Simulation summary

We ran PET-OMat-S (machine-learned potential) on hexagonal SrCuAg [#187] and found that its lowest ω_opt(Γ) (< 0 if imaginary) is 85.69 cm⁻¹.

When orthorhombic Y2Cu2Ga [#65] is calculated with DFT (PBEsol), the lowest ω_opt(Γ) (< 0 if imaginary) is 89.82 cm⁻¹.

We ran hybrid DFT (HSE06) on tetragonal Ba2LiAuO4 [#123] and found that its lowest ω_opt(Γ) (< 0 if imaginary) is 32.89 cm⁻¹.

We ran DFT (r2SCAN) on tetragonal YSi2 (uniaxial [100] strain of +1.5%) and found that its lowest ω_opt(Γ) (< 0 if imaginary) is 105.5 cm⁻¹.

We ran DFT (r2SCAN) on SnSe2O6 [P21/c] (-2.4% biaxial strain in the (100) plane) and found that its lowest ω_opt(Γ) (< 0 if imaginary) is 31.42 cm⁻¹.

We ran HSEsol on L12 Pt3Ag [#221] and found that its lowest ω_opt(Γ) (< 0 if imaginary) is 130.7 cm⁻¹.

When cubic Mg6ZrO8 [#225] is calculated with DFT (r2SCAN), the lowest ω_opt(Γ) (< 0 if imaginary) is 157.1 cm⁻¹, the Tr(κL)/3 at 300 K is 9.205 W/mK and the average lattice thermal conductivity of the isotopically pure crystal at 300 K is 9.326 W/mK.

We ran PET-OMAD-S (machine-learned potential) on trigonal GaB3As3Sb [#156] and found that its lowest ω_opt(Γ) (< 0 if imaginary) is 49.47 cm⁻¹.

When tetragonal Li2BaTiO4 [#121] (uniaxial [001] strain of +1.5%) is calculated with DFT (PBEsol), the lowest ω_opt(Γ) (< 0 if imaginary) is 143.7 cm⁻¹, the mean electronic dielectric constant ε∞ is 3.774, the n_avg (long-wavelength limit, mean over directions) is 1.943 and the optical birefringence (extraordinary minus ordinary) is 0.031.

We ran PET-OMat-S (machine-learned potential) on tetragonal NbW2Pt3 [#123] and found that its lowest ω_opt(Γ) (< 0 if imaginary) is 65.35 cm⁻¹.

When monoclinic Ba2Sr2AsSbI2 [#10] (lattice fixed to that of Ba2Sr2AsSbBr2) is calculated with hybrid DFT (HSE06), the lowest ω_opt(Γ) (< 0 if imaginary) is 33.48 cm⁻¹.

We ran hybrid DFT (HSE06) on SrNiLiGa [R3m] and found that its lowest ω_opt(Γ) (< 0 if imaginary) is 73.55 cm⁻¹.

When rhombohedral Eu4SeTe3 [#166] is calculated with SevenNet-0 (machine-learned potential), the lowest ω_opt(Γ) (< 0 if imaginary) is 38.78 cm⁻¹.

When monoclinic In2GaAlP3As [#8] (lattice fixed to that of In2GaAlP3Sb) is calculated with DFT (PBEsol), the lowest ω_opt(Γ) (< 0 if imaginary) is 66.25 cm⁻¹.

When chalcopyrite CuBSe2 [I-42d] (-3% uniaxial strain along [001]) is calculated with DFT (PBEsol), the lowest ω_opt(Γ) (< 0 if imaginary) is 68.92 cm⁻¹, the Tr(κL)/3 at 300 K is 6.883 W/mK, the lattice thermal conductivity κ⊥ (normal to c) at 300 K is 6.754 W/mK, the c-axis component of the lattice thermal conductivity tensor at 300 K is 7.139 W/mK and the average lattice thermal conductivity of the isotopically pure crystal at 300 K is 7.198 W/mK.

When wurtzite InSb [#186] ((0001) biaxial strain, ε = -1.5%) is calculated with DFT (PBEsol), the lowest ω_opt(Γ) (< 0 if imaginary) is 29.74 cm⁻¹, the Tr(κL)/3 at 300 K is 9.922 W/mK, the lattice thermal conductivity κ⊥ (normal to c) at 300 K is 9.362 W/mK, the c-axis component of the lattice thermal conductivity tensor at 300 K is 11.04 W/mK and the average lattice thermal conductivity of the isotopically pure crystal at 300 K is 9.965 W/mK. Experimentally, unstrained InSb (F-43m) has a thermal conductivity of 16 W/(m K) (300 K, lattice part) and a thermal conductivity of 15.5 W/(m K) (lattice part). Experimentally, unstrained InSb (zincblende, F-43m) has a thermal conductivity of 18 W/(m K) (298 K).

When B20 PtAl [P213] is calculated with DFT (PBEsol), the lowest ω_opt(Γ) (< 0 if imaginary) is 98.58 cm⁻¹.

We ran DFT (r2SCAN) on rhombohedral GeSi11C2 [#160] (uniaxial [0001] strain of -0.8%) and found that its lowest ω_opt(Γ) (< 0 if imaginary) is 63.30 cm⁻¹.

When orthorhombic N [#20] (external pressure of 3 GPa) is calculated with rVV10 (remark: doubtful: two programs disagree under rVV10), the lowest ω_opt(Γ) (< 0 if imaginary) is 60.91 cm⁻¹.

We ran PET-OMat-S (machine-learned potential) on Hg8S3SeTe4 [P3m1] and found that its lowest ω_opt(Γ) (< 0 if imaginary) is 10.80 cm⁻¹.

When TiB3N4 [Pm] is calculated with PET-MAD-S 1.6 (machine-learned potential), the lowest ω_opt(Γ) (< 0 if imaginary) is 167.0 cm⁻¹.

When Sn2PbSi5 [P-42m] (on the lattice of Sn2GeSi5) is calculated with hybrid DFT (HSE06), the lowest ω_opt(Γ) (< 0 if imaginary) is 49.15 cm⁻¹.

When rhombohedral CdZn3S3Se [#160] (shear strain of +3% between the [0001] and [11-20] directions) is calculated with DFT (PBEsol), the lowest ω_opt(Γ) (< 0 if imaginary) is 40.82 cm⁻¹.

We ran hybrid DFT (HSE06) on trigonal BaCaAu2Bi2 [#164] (lattice fixed to that of BaCaAu2Sb2) and found that its lowest ω_opt(Γ) (< 0 if imaginary) is 32.41 cm⁻¹.